{"compound": "CrInCs2Cl6", "space_group": "Fm-3m", "system": "same cell size and shape as Cs2InCrBr6", "method": "hybrid DFT (HSE06)", "maximum site-projected spin moment [Bohr magnetons]": 2.937}
{"compound": "Cr2KF7", "space_group": "Cmmm", "system": "same cell size and shape as KTi2F7", "method": "MGGAC", "maximum site-projected spin moment [Bohr magnetons]": 2.840}
{"compound": "VGaMn3Se8", "space_group": "R3m", "method": "hybrid DFT (HSE06)", "remark": "doubtful", "maximum site-projected spin moment [Bohr magnetons]": 3.502}
{"compound": "CoAuNa2O4", "space_group": "Pm", "method": "PBEsol+SOC", "maximum site-projected spin moment [Bohr magnetons]": 1.490, "maximum on-site orbital magnetic moment (absolute value) [Bohr magnetons]": 0.141}
{"compound": "VMnKF6", "space_group": "P312", "system": "-2% isotropic strain within the (0001) plane", "method": "DFT (PBEsol)", "maximum site-projected spin moment [Bohr magnetons]": 4.517, "energy difference ΔE with respect to the unstrained lattice [meV per atom]": 1.633, "⟨σ∥⟩ (tension positive) [GPa]": -1.286}
{"compound": "VHfBr6", "space_group": "P-31m", "system": "magnetic ordering: UUD", "method": "rev-vdW-DF2", "maximum site-projected spin moment [Bohr magnetons]": 2.432, "energy with respect to the calculation started from parallel spins [meV per V atom]": -44.85}
{"compound": "SrCoF6", "space_group": "R-3m", "method": "TASK", "maximum site-projected spin moment [Bohr magnetons]": 3.550}
{"compound": "C4H16Cl4FeN2", "space_group": "P21/c", "system": "at 1.5 GPa", "method": "DFT-LDA", "maximum site-projected spin moment [Bohr magnetons]": 3.264}